Crystal & Space group & Case & Theory & Net magnetic moment [μB per atom] \\
\hline
Fe$_{4}$C & #221 & at the lattice parameters of Fe$_{4}$N & LAK & 2.12 \\
CoCu & #221 & - & DFT-PBEsol & 0.72 \\
Mn6AlIn & Pm-3 & - & DFT-r2SCAN & 2.06 \\
europium digermanide & #191 & (0001) biaxial strain, ε = +2% & DFT (LDA) & 2.28 \\
Sr2LaRuO6 & R-3 & -3% biaxial strain in the (11-20) plane & PBE0@PBE & 0.30 \\
AlVO$_{2}$Se$_{2}$ & #187 & - & LDA+U & 0.19 \\
TiAlO3 & R3c & +3% uniaxial strain along [1-100] & DFT-PBEsol & 0.20 \\
ordered Na$_{0.5}$Li$_{0.5}$MnO$_{2}$ & #3 & - & HSEsol & 0.00 \\